First-principles data

We ran r2SCAN meta-GGA on K substituting for Au at the Σ7 (321)[1̄11] symmetric tilt grain boundary in fcc Au (potassium at an areal density of one atom per 0.32 nm² of interface, tensile loading normal to the interface at 0 K, no transverse strain allowed, 44-site bicrystal with a minimum width of 5.1 Å and interfaces 12 Å apart) (remark: not checked against measurements) and found that its last normal stress before it first gives way is 5.7 GPa.